Simulation summary

r2SCAN+rVV10 gives Eu$_{4}$P$_{2}$I$_{3}$ in P-3m1, no. 164 a formation energy per atom of -1.7 eV per atom.

r2SCAN meta-GGA predicts that K$_{2}$NaIrF$_{6}$ in Fm-3m, no. 225 has a formation energy per atom of -2.5 eV per atom.

r2SCAN+rVV10 gives Cs$_{2}$AgAmCl$_{6}$ in Fm-3m, no. 225 a formation energy per atom of -2.1 eV per atom.

r2SCAN meta-GGA predicts that Cu$_{2}$CoTe$_{3}$ in C2/m, no. 12 has a formation energy per atom of 0.0 eV per atom.

r2SCAN+rVV10 predicts that CsTl$_{2}$NbBr$_{8}$ in P2/m, no. 10 has a formation energy per atom of -1.1 eV per atom.

r2SCAN+rVV10 predicts that Rb$_{4}$SrU$_{3}$S$_{12}$ in Im-3m, no. 229 has a formation energy per atom of -1.5 eV per atom.

r2SCAN+rVV10 predicts that C$_{14}$H$_{20}$N$_{6}$NiS$_{4}$ in P-1, no. 2 has a formation energy per atom of 0.0 eV per atom.

r2SCAN meta-GGA gives Ir$_{4}$Ge$_{5}$ in P2$_{1}$/m, no. 11 a formation energy per atom of -0.3 eV per atom.

r2SCAN meta-GGA gives Sr2RhO4 in I41/acd a formation energy per atom of -2.2 eV per atom.

r2SCAN meta-GGA gives YAsS in I4/mmm, no. 139 a formation energy per atom of -1.8 eV per atom.

r2SCAN meta-GGA gives CaPdAuGe in P4/nmm a formation energy per atom of -0.7 eV per atom.

r2SCAN+U gives MgNiGe$_{2}$O$_{6}$ in C2/c, no. 15 a formation energy per atom of -2.1 eV per atom.